{"formula": "BaAu₂SnS₄", "sg": "C222₁", "xc": "r2SCAN+rVV10", "average on-site IFC (Ba) [N/m]": 52, "average on-site IFC (Au) [N/m]": 122, "average on-site IFC (Sn) [N/m]": 214, "average on-site IFC (S) [N/m]": 133}
{"formula": "Rb₆AuI₃Br₂", "sg": "C2/m", "xc": "r2SCAN+rVV10", "vibrational contribution to the free energy at 50 K [meV per atom]": 9, "vibrational contribution to the free energy at 100 K [meV per atom]": -3, "vibrational contribution to the free energy at 200 K [meV per atom]": -44, "vibrational contribution to the free energy at 298 K [meV per atom]": -97, "vibrational contribution to the free energy at 600 K [meV per atom]": -303, "vibrational contribution to the free energy at 1000 K [meV per atom]": -638}
{"formula": "BaSrSiSe₄", "sg": "P2₁/m", "xc": "r2SCAN+rVV10", "remark": "has imaginary modes", "most negative phonon frequency [cm-1]": -18, "max. phonon frequency [cm-1]": 460, "highest zone-center longitudinal optical phonon frequency [cm-1]": 460}
{"formula": "Ba₃P₆O₆N₈", "sg": "P3̄", "case": "hole carriers", "xc": "HSE06 + SOC", "thermopower S with 1e+18 carriers/cm³ at 300 K [μV/K]": 599, "thermopower S with 1e+19 carriers/cm³ at 300 K [μV/K]": 401, "thermopower S with 1e+20 carriers/cm³ at 300 K [μV/K]": 203, "thermopower S with 1e+21 carriers/cm³ at 300 K [μV/K]": 40}
{"formula": "TiNb₃V₈", "sg": "P3m1", "xc": "r2SCAN meta-GGA", "plasma energy ħω_p [eV]": 2.4, "Fermi-surface rms of the electron group velocity [×10⁶ m/s]": 0.17, "total density of states at EF (spin up + spin down) [per eV per atom]": 1.19, "electron-phonon coupling parameter λep": 0.66, "λtr": 0.68, "phonon energy at 50% of the integrated transport EPC strength λtr [meV]": 22}
{"formula": "Mn₃Sb₄(N₂H₄)₂(OH)₂S₈", "sg": "P1̄", "xc": "r2SCAN+rVV10", "Mn-projected mean phonon frequency [cm-1]": 157, "Sb-projected mean phonon frequency [cm-1]": 115, "O-projected mean phonon frequency [cm-1]": 394, "N-projected mean phonon frequency [cm-1]": 625, "H-projected mean phonon frequency [cm-1]": 1737, "S-projected mean phonon frequency [cm-1]": 216}
{"formula": "Nb3Ir", "sg": "Pm-3n", "case": "at 300 K", "xc": "r2SCAN meta-GGA", "remark": "metallic, and in good metals electrons carry most of the heat; the lattice part leaves out scattering by electrons, so may be too high", "electronic thermal conductivity κe at 300 K estimated using the Wiedemann-Franz law [W/m-K]": 24, "phonon thermal conductivity (κph) [W/m-K]": 34, "monoisotopic lattice thermal conductivity [W/m-K]": 34, "lattice thermal conductivity κL for 100 nm grains [W/m-K]": 19, "phonon thermal diffusivity Dph [mm²/s]": 15, "CV/V [MJ/(m³ K)]": 2.29, "heat-capacity-weighted anharmonic phonon linewidth as a percentage of frequency": 0.23}
{"formula": "RbAgTe", "sg": "P63/mmc", "xc": "r2SCAN+rVV10", "root-mean-square displacement of Rb along one axis at 0 K [Å]": 0.054, "root-mean-square displacement of Ag along one axis at 0 K [Å]": 0.049, "root-mean-square displacement of Te along one axis at 0 K [Å]": 0.044}